First-principles data

r2SCAN+rVV10 shifted to the HSE06 gap gives C6H14MgN8O14 (P-1) an onset of direct absorption at 1 per μm of 3.46 eV, a calculated onset above band gap of 0.08 eV, an onset of direct absorption at 10 per μm of 3.64 eV, a direct absorption at 589 nm of 0.00 per μm and an efficiency of an ideal solar cell 0.5 μm thick by direct absorption of 1.4 %.

r2SCAN shifted to the HSE06 gap gives Cl1 Hg1 La1 O2 (#11) an onset of direct absorption at 1 per μm of 4.65 eV, a calculated onset above band gap of 0.41 eV, an onset of direct absorption at 10 per μm of 5.44 eV, a direct absorption at 589 nm of 0.00 per μm and an efficiency of an ideal solar cell 0.5 μm thick by direct absorption of 0.0 %.